compound & space group & case & method & result \\
\hline
SrLa$_{2}$Ta$_{2}$N$_{6}$ (103) & I4/mmm & N termination above La and N & r²SCAN & outward displacement of the outermost N atoms relative to the slab centre -0.44 Å \\
Ba$_{2}$GeS$_{4}$ (101) & Pnma & 2 S termination above Ba, S and Ge & r2SCAN+rVV10 & outward displacement of the outermost S atoms relative to the slab centre -0.02 Å \\
YScAl$_{4}$ (100) & F$\bar{4}$3m & half a plane of Y termination above 2 Al & r²SCAN & outward displacement of the outermost Y atoms relative to the slab centre -0.02 Å \\
AsTeS$_{3}$ (021) & P2$_{1}$/c & S termination above S and As$_{2}$S & r2SCAN+rVV10 & outward displacement of the outermost S atoms relative to the slab centre -0.26 Å \\